DFT results

Crystal, Symmetry, Functional, Remark, Result
GeMn3Sc2, Ama2, r²SCAN, -, max. atomic moment 3.48 μ_B; spontaneous magnetization 0.00 T; magnitude of the spin polarization at the Fermi level 0.00 %; min(E_non-FM) − E_FM -68 meV per magnetic atom
Ba4Bi2NiSr, Pbam, r2SCAN+rVV10, the magnetic order is undecided, max. atomic moment 0.14 μ_B; spontaneous magnetization 0.03 T; magnitude of the spin polarization at the Fermi level 57 %
Ni2Se3Sn, P21, r²SCAN, -, max. atomic moment 0.91 μ_B; spontaneous magnetization 0.00 T; magnitude of the spin polarization at the Fermi level 0.00 %
gamma-copper molybdate, P-1, r2SCAN+U, the magnetic order is undecided, max. atomic moment 0.73 μ_B; spontaneous magnetization 0.00 T; min(E_non-FM) − E_FM -18 meV per magnetic atom
EuO28PSi7Y7, P1, r²SCAN, the magnetic order is undecided, max. atomic moment 6.67 μ_B; spontaneous magnetization 0.14 T; min(E_non-FM) − E_FM 0.0 meV per magnetic atom
Ag7F42Mn6Po, P-1, r2SCAN+U, -, max. atomic moment 2.47 μ_B; spontaneous magnetization 0.00 T; min(E_non-FM) − E_FM -7 meV per magnetic atom
Al3O6V, C2, r2SCAN+U, -, max. atomic moment 1.49 μ_B; spontaneous magnetization 0.00 T; min(E_non-FM) − E_FM -41 meV per magnetic atom
O2Sc5, C2/c, r²SCAN, -, max. atomic moment 0.27 μ_B; spontaneous magnetization 0.00 T; magnitude of the spin polarization at the Fermi level 0.00 %
half-Heusler CoNbSb, F-43m, r2SCAN+rVV10, -, max. atomic moment 0.62 μ_B; spontaneous magnetization 0.22 T; magnitude of the spin polarization at the Fermi level 90 %; min(E_non-FM) − E_FM 18 meV per magnetic atom
Ca7Cu8NiO16, Fmm2, r2SCAN+U, -, max. atomic moment 1.69 μ_B; spontaneous magnetization 0.00 T; min(E_non-FM) − E_FM -2 meV per magnetic atom
Ba3Mg2, R-3, r²SCAN, -, max. atomic moment 0.13 μ_B; spontaneous magnetization 0.01 T; magnitude of the spin polarization at the Fermi level 17 %
CoB2, Pmmn, r²SCAN, -, max. atomic moment 0.85 μ_B; spontaneous magnetization 0.45 T; magnitude of the spin polarization at the Fermi level 29 %; min(E_non-FM) − E_FM 31 meV per magnetic atom